Simulation summary

| Compound | Case | Method | Remark | Result |
|---|---|---|---|---|
| amorphous In-Zn oxide (In:Zn = 1:1) | 90 O atoms, defect-free, quenched sample 3 | r2SCAN meta-GGA | such values missed their lab check; a learned potential made the glass | overall mean magnitude of the ¹⁷O NMR quadrupolar coupling C_Q 2.51 MHz; mean oxygen-17 quadrupolar coupling magnitude C_Q for the 8 atoms with 3 metal nearest neighbours 3.48 MHz; mean oxygen-17 quadrupolar coupling magnitude C_Q for the 79 atoms with 4 metal nearest neighbours 2.38 MHz; mean oxygen-17 quadrupolar coupling magnitude C_Q for the 3 atoms with 5 metal nearest neighbours 3.20 MHz |
| substitutional tungsten (W_In) with additional hydrogen near the a-HfO2/a-In3GaZn2O8 heterointerface | 3.0 Å into the a-In3GaZn2O8 from interface 1 | r2SCAN meta-GGA | one site in one model; one charge is only metastable; the glass itself may hold the carrier; the passivant doesn't stay bonded at the defect; the same calculation in HSE06 missed its lab check | +4/+3 CTL referenced to the VBM of amorphous In3GaZn2O8 1.49 eV; +3/+2 CTL referenced to the VBM of amorphous In3GaZn2O8 1.57 eV; +3/+1 CTL referenced to the VBM of amorphous In3GaZn2O8 1.54 eV |